First-principles data

| Formula | Symmetry | Case | Functional | Remark | Result |
|---|---|---|---|---|---|
| Sr3NbAl2O9 | P-3m1 | - | r2SCAN+SOC | - | average DOS within approximately ±0.4 eV of the Fermi level 0.342 states/eV per atom |
| NbTi₂CN₂ | I4/mmm | (110)-oriented surface, 8.6 Å slab | HSE12 | - | workfunction 2.9 eV |
| InAuNiRh | F4̄3m | - | DFT (r2SCAN) | - | average DOS within approximately ±0.4 eV of the Fermi level 0.599 states/eV per atom |
| Sn₃Pt₂ | P6₃/mmc | Sc_Sn center (10-fold site), x_Sc = 16.7% | TM | - | average DOS within approximately ±0.4 eV of the Fermi level 0.303 states/eV per atom |
| YPd8Ga4 | C2/m | Hg substituting for Ga, 1 in 8 | hybrid DFT (HSE06) | - | substitution energy 1.4 eV |
| Cs3RbCd2Pb2 | Pm | Tl substituting for Pb (site 2 of 2), 1 in 8 | r2SCAN+rVV10 | - | M_tot per cell 1 Bohr magnetons; largest single-site spin moment (m_max) 0.129 Bohr magnetons |
| cadmium pyrovanadate (Cd₂V₂O₇) | C2/m | - | DFT-PBEsol | - | formation energy -2.0 eV per atom |
| MgCa₂Sr₂ | I4/mmm | (110)-oriented surface, 8.8 Å slab | DFT-PBEsol | - | theoretical band-gap energy 0.0 eV |
| Li8N2Te | I41md | Se substituting for Te, 1 in 4 | hybrid DFT (HSE06) | - | theoretical widest gap in the density of states around EF 3.271 eV; theoretical energy gap between occupied and unoccupied states 3.271 eV |
| Al₃TaLaSr₃O₁₂ | Amm2 | Ga_Al center (site 2 of 2), substitution level 1/6 | PET-MAD-S 1.6 (machine-learned potential) | - | substitution energy 3.3 eV |
| AlFeSi | I4mm | V_Fe[0] center, 27-atom simulation cell | DFT (LDA) | - | average DOS within approximately ±0.4 eV of the Fermi level 0.465 states/eV per atom; spin polarization ratio near the Fermi energy -7.72 %; M_tot per cell 5.384 Bohr magnetons; largest single-site spin moment (m_max) 0.847 Bohr magnetons |
| Gd2S3-type Sc2O3 | Pnma | (100) surface, 11.2 Å film | mBEEF | doubtful: it includes the strain energy of another functional's geometry | specific surface energy 0.6 J/m² |
| MnCa₂I₆ | - | Ag_Mn center in a sheet, substitution level 1/4 | DFT (r2SCAN) | - | cell parameter a 7.628 Å; distance between the outermost atomic planes 3.496 Å; average nearest-neighbor distance at the 6-coordinate dopant site 2.999 Å; per-atom area change ΔA/A0 0.071 % |
| Ag₅MgSr | - | slab cut parallel to the (100) plane, approximately 7 Å thick, with Au on the outermost Ag sites | hybrid DFT (HSE06) | - | theoretical band-gap energy 0.0 eV |
| matlockite-type BaFCl | - | (100)-oriented surface, 8.7 Å slab | hybrid DFT (HSE06) | - | ionization energy 7.2 eV |
| ordered AlP₀.₅As₀.₅ | P6̄m2 | (112̄0)-oriented surface, 9.1 Å slab | DFT (LDA) | doubtful: it includes the strain energy of another functional's geometry | specific surface energy 0.4 J/m² |